Computed values

| crystal | case | method | remark | total energy difference with respect to the wurtzite phase [meV per formula unit] |
|---|---|---|---|---|
| zinc blende ZnO doped with 50% Mg on the cation sites | cell and ions relaxed to zero stress, single Zn₂₄Mg₂₄O₄₈ SQS cell | LDA | not checked against measurements | 32.3 |
| erbium-doped AlN, rocksalt phase, doping level 50% of cation sites | cell and ions relaxed to zero stress, single Al₂₄Er₂₄N₄₈ SQS cell | HSE06 on r2SCAN+rVV10 geometries | the same calculation in r2SCAN+rVV10 missed its lab check | 225.6 |
| layered hexagonal GaN alloyed with Ca and Zr (16.7% and 16.7% of the cation sublattice, respectively), flat layers imposed | cell and ions relaxed to zero stress, single Ga₃₂Ca₈Zr₈N₄₈ SQS cell | LDA | not checked against measurements | 213.6 |
| h-BN-like Ga₀.₇₅Sc₀.₂₅N with 25% Al substitution on the cation sublattice, layers constrained to be planar | cell and ions relaxed to zero stress, single Ga₂₄Sc₁₂Al₁₂N₄₈ SQS cell | LDA | not checked against measurements | 196.8 |
| boron-doped Al₀.₇₅Sc₀.₂₅N, rocksalt phase, doping level 4.17% of cation sites | cell and ions relaxed to zero stress, single Al₃₄Sc₁₂B₂N₄₈ SQS cell | LDA | the same calculation in r2SCAN+rVV10 missed its lab check | 75.7 |
| NaCl-type AlN with 16.7% Ca and 16.7% Si substitution on the cation sublattice | cell and ions relaxed to zero stress, single Al₃₂Ca₈Si₈N₄₈ SQS cell | r2SCAN+rVV10 | this method missed its lab check | 416.8 |
| layered hexagonal GaN alloyed with Zn and Zr (12.5% and 12.5% of the cation sublattice, respectively), flat layers imposed | cell and ions relaxed to zero stress, single Ga₃₆Zn₆Zr₆N₄₈ SQS cell | HSE06 on r2SCAN+rVV10 geometries | not checked against measurements | 309.9 |
| layered hexagonal (held flat) AlN with Mg on 16.7% of the cation sites and Ti on 16.7% of the cation sites | stress-free, one quasi-random Al32Mg8Ti8N48 cell | HSE06 on r2SCAN+rVV10 geometries | not checked against measurements | 77.3 |
| layered hexagonal (held flat) Zn0.67Mg0.33O with Ga on 12.5% of the cation sites and compensating vacancies on 6.25% of the cation sites | stress-free, one quasi-random Zn23Mg16Ga6O48 cell | r²SCAN | not checked against measurements | 12.7 |
| NaCl-type AlN with 4.17% Be and 4.17% Hf substitution on the cation sublattice | cell and ions relaxed to zero stress, single Al₄₄Be₂Hf₂N₄₈ SQS cell | r²SCAN | the same calculation in r2SCAN+rVV10 missed its lab check | 339.3 |
| scandium-doped AlN, rocksalt phase, doping level 29.2% of cation sites | cell and ions relaxed to zero stress, single Al₃₄Sc₁₄N₄₈ SQS cell | r²SCAN | the same calculation in r2SCAN+rVV10 missed its lab check | 172.8 |
| layered hexagonal (held flat) Zn0.67Mg0.33O with Sn on 2.08% of the cation sites and compensating vacancies on 2.08% of the cation sites | stress-free, one quasi-random Zn30Mg16SnO48 cell | GGA-PBEsol | not checked against measurements | 25.2 |